{"compound": "alpha-quartz GeO2", "space_group": "P3121", "system": "B on Ge's site, charge -1, atom: O with 1 B at 1.48 Å and 1 Ge at 1.72 Å, 1.5 Å from the defect", "method": "r²SCAN ΔSCF", "remark": "such values missed their lab check", "E_B(O 1s) − E_B(O 1s, perfect crystal) [eV]": -1.45, "initial-state component of the oxygen 1s XPS chemical shift, referenced to the defect-free host [eV]": -1.65, "final-state term of the O 1s CLS (referenced to the defect-free bulk) [eV]": 0.20}
{"compound": "the gas-phase reaction InMe2(iPr-amd) → InMe2 + iPr-amd", "system": "iPr-amd: N,N'-diisopropylacetamidinato", "method": "r²SCAN-D4//PBE0-D3(BJ)", "remark": "not checked against measurements", "bond dissociation enthalpy (BDE) at 298 K [kJ/mol]": 339.6}
{"compound": "anatase TiO2(001) surface hydroxylated with 4.7 singly coordinated (terminal) OH per nm²", "system": "reaction O-H* + O-Ti(NMe2)3* → (O)2Ti(NMe2)2* + HNMe2 (later ligand exchange; following O-H* + Ti(NMe2)4 → O-Ti(NMe2)3* + HNMe2; the grafted Ti is bonded to one O of the surface), 1.28 nm² cell", "method": "r²SCAN+rVV10", "remark": "this method missed its lab check on barriers; may be largely strain", "barrier height with respect to an intermediate [eV]": 0.06, "E_b,rev referenced to the adsorbed products [eV]": 0.37, "overall energy barrier including desorption (largest rise from any state to a later one) [eV]": 0.34}
{"compound": "reaction of adsorbed MoO2Cl2 with adsorbed H to give adsorbed MoO2Cl and adsorbed HCl on Mo(321) pre-covered with 10.8 H atoms per nm²", "system": "1.11 nm² cell", "method": "r²SCAN+rVV10//rev-vdW-DF2", "remark": "the same calculation in rev-vdW-DF2 missed its lab check on clean surfaces' barriers; the layer rearranges into a higher form than its reference, and a lower one may exist; only an estimate, as no saddle converged; the clean surface's value is doubtful", "coverage-induced shift of the transition-state energy from its clean-surface value, both relative to the gas phase [eV]": 1.53}
{"compound": "CF2 adsorbed on 4H-SiC(0001), with one OH on each top Si atom", "system": "coverage 1.02 per nm², intact", "method": "rev-vdW-DF2//r²SCAN+rVV10", "remark": "not checked against measurements; an idealized termination; at best metastable, as a reacted form is lower in r2SCAN+rVV10", "E_ad (negative values indicate attraction to the surface) [eV]": -0.29}
{"compound": "a-InZnO (In:Zn = 1:3)", "system": "O atom (bonded to 2 In and 1 Zn; 3.08 Å from the defect) at an O vacancy holding one H (charge -1; as H on metal; the missing O was bonded to 1 In and 3 Zn; nearest metals Zn at 1.5 Å, Zn at 1.7 Å, Zn at 1.8 Å, Zn at 2.6 Å and Zn at 2.9 Å)", "method": "r²SCAN", "remark": "not checked against measurements; a learned potential made the glass; metals trap two of the electrons, and in HSE06 such forms are almost never as stable as charge +1; without the cell's charged background, about 0.2 eV higher per unit of positive charge; with the core hole its sign may differ", "O 1s XPS binding energy shift (initial-state approximation) referenced to the mean of all O sites in the defect-free film [eV]": -0.53, "ΔE_B(O 1s, initial state) with respect to the same site in the defect-free cell [eV]": -0.05}
{"compound": "the gas-phase reaction SiBr2(CH3)2 → SiBr(CH3)2 + Br", "method": "a collision-limit estimate on PBE0-D3(BJ) with Lindemann falloff", "remark": "not checked against measurements", "upper-limit log10 k (k in s⁻¹) at 300 °C with 100 Pa of N2 as bath gas": -18.6}
{"compound": "pseudomorphic Re/Zr(0001)", "method": "RPBE", "remark": "the same calculation in r2SCAN+rVV10 missed its lab check on wetting; the slab's magnetism may be an artefact", "differential formation energy per atom of monolayer 1, unstrained bulk metal reference (wetting if negative) [eV]": 1.24, "layer-resolved formation energy per atom, ML 2, relative to unstrained bulk metal [eV]": 0.71, "layer-resolved formation energy per atom, ML 3, relative to unstrained bulk metal [eV]": 0.90, "Δγ = (E_ML/sub − E_sub − N E_bulk)/A [J/m^2]": 2.16, "average energy per atom to desorb the whole first monolayer as free atoms [eV]": 5.80, "overlayer-to-subsurface energy difference per atom, E_sub − E_surf, for the first ML capped by one substrate layer [eV]": -0.89}
{"compound": "HfSiO4 (hafnium(IV) silicate)", "space_group": "I41/amd, tetragonal", "system": "Hf vacancy defect, in its lowest form at each charge", "method": "r²SCAN", "remark": "a doubtful state; not checked against measurements", "algebraically smallest eigenvalue of P_ij, the elastic dipole tensor, in the -4 charge state with E_F at the valence-band edge (positive if the crystal expands) [eV]": 17.1, "intermediate principal value of the force dipole tensor (elastic dipole, positive for dilation of the crystal) in the -4 charge state, E_F at the valence band top [eV]": 17.1, "largest elastic dipole eigenvalue at charge -4, Fermi energy at the valence-band maximum (positive if the lattice expands) [eV]": 26.7}
{"compound": "gaseous BMe3(NCMe)⁺", "system": "doublet, cation of: (acetonitrile)trimethylboron", "method": "ωB97X-D3(BJ)", "zero point energy (ZPE) [eV]": 4.378}
{"compound": "the gas-phase dissociation ZrCp(NH2)3 → ZrCp(NH2)2 + NH2", "method": "PBE0-D3(BJ)//ωB97X-D3(BJ)", "remark": "not checked against measurements", "bond dissociation energy at 0 K [eV]": 3.89}
{"compound": "substitutional defect Sb_Se in an unsupported InSe sheet one monolayer thick", "method": "rev-vdW-DF2", "remark": "not checked against measurements", "neutral-defect formation energy with μ_Sb and μ_Se from solid Sb and solid Se [eV]": 2.02}
{"compound": "a-SiCN:H (39 at.% H, Si36N22C28H54)", "system": "reaction Si-C + H2O → Si-OH + H-C of one molecule with one Si-C bond, at one 1.9 Å bond picked as typical, with the attacked Si bonded to 1 N and 3 C, and the leaving C to 1 H and 3 Si at angles of 104°, 110° and 121° to the bond", "method": "r²SCAN+rVV10", "remark": "this method missed its lab check on reaction energies; the glass is a bond-switching model", "reaction energy relative to the gas-phase molecule and the pristine glass (negative = exothermic) [eV]": 1.04}
{"compound": "SiO2(101) surface (α-cristobalite) bearing 4.9 OH/nm² as single silanols", "system": "reaction O-H* + Si(nPr)Cl3 → O-SiCl3* + C3H8 (first ligand exchange), 1.63 nm² cell", "method": "rev-vdW-DF2//r²SCAN+rVV10", "remark": "r2SCAN+rVV10 missed its lab check on barriers", "ΔE‡ (from the adsorbed state) [eV]": 1.92, "apparent barrier referenced to separated reactants [eV]": 1.40, "E_b,rev referenced to the adsorbed products [eV]": 2.80, "overall energy barrier including desorption (largest rise from any state to a later one) [eV]": 1.92}
{"compound": "gas-phase reaction Al(CH3)3 + Si(OH)3(Si(OH)3) → Al(Si(OH)3)(CH3)2 + Si(OH)3(CH3)", "system": "second reactant: a molecular model of an oxygen vacancy, which is an Si-Si bond; surface modeled: silica", "method": "r²SCAN-D4//ωB97X-D3(BJ)", "remark": "not checked against measurements; the pair has a much lower bound form, so the molecule may stay on the site instead", "ΔH_r(T = 298 K) [kJ/mol]": -4.9}
{"compound": "host-network oxygen near the interface of a-InGaZnO4 covered by a-SiO2", "system": "2.2 Å into the amorphous InGaZnO4 from interface 1, total charge +1, reaction: O-H → H on another O, sought towards the channel's middle", "method": "r²SCAN + harmonic transition-state theory", "remark": "one path at one site in one model; only H's modes are counted; no tunnelling; not checked against measurements", "deuterium kinetic isotope effect (k_H/k_D) on the forward rate constant at 125 °C": 3.8, "deuterium kinetic isotope effect (k_H/k_D) on the forward rate constant at 400 °C": 2.4}
{"compound": "hexagonal gallium mononitride", "system": "N self-interstitial, charge 0, Cs symmetry, local vibrational mode: the 2nd highest of 4, mostly of atoms other than the defect's N", "method": "HSE06 at r²SCAN's lattice", "harmonic frequency [cm⁻¹]": 791}
{"compound": "SiO* → O* + Si* on Si-terminated tetragonal MoSi2(112)", "method": "RPBE//rev-vdW-DF2", "remark": "the surface itself rearranges", "activation barrier relative to the adsorbed reactant [eV]": 0.95}
{"compound": "amorphous In-Ga-Zn oxide (In:Ga:Zn = 3:1:2)", "system": "O atom (bonded to 2 In and 1 Ga; to 2 In, 1 Ga and 1 Zn without the defect; 3.02 Å from the defect) at an O vacancy (charge +2; the missing O was bonded to 3 In and 1 Zn; nearest metals In at 2.4 Å, In at 2.4 Å, In at 2.4 Å, Zn at 2.9 Å and In at 3.2 Å)", "method": "r²SCAN", "remark": "not checked against measurements; a learned potential made the glass; without the cell's charged background, about 0.2 eV higher per unit of positive charge; with the core hole its sign may differ", "O 1s XPS binding energy shift (initial-state approximation) referenced to the mean of all O sites in the defect-free film [eV]": -0.30, "ΔE_B(O 1s, initial state) with respect to the same site in the defect-free cell [eV]": -0.33}
{"compound": "dissociative electron attachment to gas-phase Si2Cl6 yielding Cl⁻ and Si(SiCl3)Cl2", "method": "B2GP-PLYP-D3(BJ)//ωB97X-D3(BJ)", "remark": "not checked against measurements", "minimum energy thermochemically required for the reaction at 0 K [eV]": 1.02}
{"compound": "isolated system of one neutral lithium atom and one neutral copper atom", "system": "lowest electronic state found, relative to the separate atoms", "method": "scalar-relativistic MP2", "remark": "not checked against measurements", "pair potential V(r) at r = 0.3 Å [eV]": 729.6, "pair potential V(r) at r = 0.35 Å [eV]": 494.4, "pair potential V(r) at r = 0.4 Å [eV]": 349.6, "pair potential V(r) at r = 0.45 Å [eV]": 255.8, "pair potential V(r) at r = 0.5 Å [eV]": 191.7, "pair potential V(r) at r = 0.6 Å [eV]": 110.9}
{"compound": "bare Mo(110) vs. amorphous Si3N4 (4.3 nm⁻² NH2, 4.3 nm⁻² NH)", "system": "initial uptake of MoO2Br2 with no inhibitor, precursor at 10 Pa", "method": "transition-state theory on optB88-vdW//r²SCAN+rVV10 (no better than guessing on published processes)", "remark": "r2SCAN+rVV10 missed its lab check on sticking probabilities; first steps on ideal surfaces, not a film's selectivity; one patch of a glass that a learned potential made; the slab has a lower form; this approach missed its lab check on selectivity; uptake on Mo(110) may be too high", "log10 of the relative uptake rate on Mo(110) versus Si3N4 at 250 °C": 0.0, "log10 of the relative uptake rate on Mo(110) versus Si3N4 at 400 °C": 0.0, "log10 of the relative uptake rate on Mo(110) versus Si3N4 at 550 °C": 0.1}
{"compound": "a-InZnO (In:Zn = 1:1)", "system": "Zn atom (bonded to 4 O at 1.92 to 2.05 Å) (the higher in coupling of 2 such), defect-free, quenched sample 2", "method": "LAK on r²SCAN geometries", "remark": "such values missed their lab check; a learned potential made the glass", "C_Q(⁶⁷Zn) [MHz]": 24.2}
{"compound": "a-InGaZnO (In:Ga:Zn = 1:3:6)", "system": "O atom (bonded to 2 Ga and 1 Zn; 3.81 Å from the defect) at an O vacancy holding one H (charge -1; as H on metal; the missing O was bonded to 2 Ga and 2 Zn; nearest metals Ga at 1.3 Å, Zn at 1.8 Å, Zn at 2.0 Å, Zn at 3.1 Å and Ga at 3.6 Å)", "method": "r²SCAN", "remark": "such values missed their lab check; a learned potential made the glass; metals trap two of the electrons, and in HSE06 such forms are almost never as stable as charge +1; includes a lasting rearrangement of the glass", "¹⁷O QCC (C_Q) [MHz]": 4.37, "electric-field-gradient (EFG) asymmetry η": 0.84}
{"compound": "reaction in which Br2 in water oxidizes the gallium–arsenic bond of the GaAs model cluster GaCl2(H2O)-AsH2", "system": "3 further explicit waters, etchant at 1 mol/L, multistep oxidation", "method": "r²SCAN-D4/SMD//B3LYP-D4", "remark": "this method missed its lab check; includes the metal's uptake of water; the metal may hold too few waters", "Gibbs energy of the fourth transition state relative to the separated reactants (Ga-Br forms and As-Br breaks, 25 °C) [kJ/mol]": -120.5, "Gibbs energy of the fourth intermediate relative to the separated reactants (with the bond whole and a new group other than water on the metal after the oxidant has split, 25 °C) [kJ/mol]": -126.8, "Gibbs energy of the fifth intermediate relative to the separated reactants (with the bond whole and a new group other than water on the metal after the oxidant has split, 25 °C) [kJ/mol]": -150.2, "Gibbs energy of the sixth transition state relative to the separated reactants (As-Br forms and H transfer, 25 °C) [kJ/mol]": -123.6, "Gibbs energy of the sixth intermediate relative to the separated reactants (with the bond whole and a new group other than water on the metal after the oxidant has split, 25 °C) [kJ/mol]": -153.9, "Gibbs energy of the seventh transition state relative to the separated reactants (Ga-As breaks, 25 °C) [kJ/mol]": -131.9}
{"compound": "wurtzite aluminium nitride", "space_group": "P63mc, hexagonal", "system": "B in an interstitial position", "method": "r²SCAN", "Bader charge on B for defect charge state q = +3 [e]": 2.18, "Bader charge on B for defect charge state q = +2 [e]": 1.45, "Bader charge on B for defect charge state q = +1 [e]": 0.63, "Bader charge on B for defect charge state q = 0 [e]": -0.04, "Bader charge on B for defect charge state q = -1 [e]": -0.67, "Bader charge on B for defect charge state q = -2 [e]": -1.37}
{"compound": "amorphous HfO2 with 6.7 OH per nm², after adsorbing 6.7 HCl per nm²", "system": "removal of one surface atom as H2O(g), 1.20 nm² cell", "method": "HSE06//r²SCAN+rVV10", "remark": "not checked against measurements; a rebuilt layer, which a real surface needn't reach; an upper bound; one patch of a glass that a learned potential made", "ΔE_removal at the most favorable site found, with any ligands drawn from the surface [eV]": 0.46}
{"compound": "gas-phase reaction InCpMe2 → InCpMe + Me", "method": "a collision-limit estimate on CCSD(T)//PBE0-D3(BJ)", "remark": "not checked against measurements", "upper limit of log10 k∞ (k∞ in s⁻¹) at 200 °C": -8.0, "upper limit of log10 k∞ (k∞ in s⁻¹) at 300 °C": -3.3, "upper limit of log10 k∞ (k∞ in s⁻¹) at 400 °C": 0.0}
{"compound": "the reaction Al(CH3CH(CH2)CH3)(Cp)* → Al(Cp)* + CH3CH(CH2)CH3* on Al-terminated Al3Ta(110)", "method": "harmonic transition-state theory on optB88-vdW//rev-vdW-DF2", "remark": "the same calculation in rev-vdW-DF2 missed its lab check on barriers; an earlier saddle may be higher", "log10 of the forward rate constant in s⁻¹ at 200 °C": 8.3, "log10 of the forward rate constant in s⁻¹ at 300 °C": 9.1, "log10 of the forward rate constant in s⁻¹ at 400 °C": 9.7, "log10 of the reverse rate constant in s⁻¹ at 300 °C, per site at unit coverages": 9.9}
{"compound": "alpha-elemental gallium", "system": "r2SCAN structure, axes a < c < b", "method": "HSE06", "ρ₀λ product along a (constant mean free path approximation) [×10⁻¹⁶ Ω m²]": 10.3, "product of bulk resistivity and electron mean free path for current along b, with constant mean free path [×10⁻¹⁶ Ω m²]": 68.0, "ρλ along the c axis at constant λ [×10⁻¹⁶ Ω m²]": 23.9, "ρλ product (constant mean free path, from the direction-averaged conductivity) [×10⁻¹⁶ Ω m²]": 19.5}
{"compound": "O-precovered Ru(0001) (0.25 ML, hcp sites, 2×2)", "system": "C atom (bonded to H, 2 C and Hf; one of 10 alike) of intact adsorbed HfCp2Me2, coverage 0.99 per nm²", "method": "PBEsol ΔSCF on r²SCAN+rVV10 geometries", "remark": "its lab check passed, but had no case like this; at best metastable, as a reacted form is lower; the hole is probably overscreened in this small cell", "E_B(C 1s) (E_F = 0, calibrated to one experimental line) [eV]": 285.28}
{"compound": "ZnO (zinc monoxide)", "space_group": "P63mc, hexagonal", "system": "H interstitial at the (0001) I2 stacking fault, charge +1", "method": "r²SCAN", "remark": "not checked against measurements", "minimum segregation energy over sites in the planar fault, for the side of the polar fault on which the defect has the lower energy, negative if bound to the fault [eV]": 0.010, "dopant segregation energy at the most favorable site near the fault, taken from the side of the polar fault with the lower dopant energy, negative values meaning segregation is favored [eV]": -0.014}